Simulation summary

clean Si(111) 2×2, adatom/rest-atom reconstructed, surface Si atom (bonded to 3 Si, and to C of the adsorbate; 1.0 Å below the adsorbate-free surface's top heavy atom) beside intact adsorbed aniline, adsorbate coverage of 0.65 per nm² | PBEsol ΔSCF on r2SCAN+rVV10 geometries (remark: the real surface's full reconstruction is left out) | BE(Si 2p3/2) relative to E_vac of the surface prior to adsorption (single-line experimental calibration) 104.37 eV | Si 2p3/2 chemical shift referenced to the substrate's own Si 2p3/2 line 0.15 eV